First-principles data

* RbK4As2 (R-3m): r2SCAN+rVV10 density 2.59 g/cm3, decomposition energy (negative if stable) 14 meV per atom, cohesive energy 1.99 eV atom⁻¹